Calculated properties

formula & symmetry & method & remark & result \\
\hline
SnPbMg$_{2}$S$_{4}$ & P2/m, No. 10 & r2SCAN meta-GGA & - & calculated E$_{g}$ 0.86 eV \\
GaAl2As3 & Immm & GFN1-xTB (tight binding) & without LO-TO splitting & highest Γ-point phonon frequency 242 cm-1 \\